Formula & Space group & Functional & Maximum ρλ over the transport axes [×10⁻¹⁶ Ω m²] & Spin polarization P of the electric current [%] \\
\hline
ZrMn6Fe6 & Cm & DFT (r2SCAN) & 24.0 & 31 \\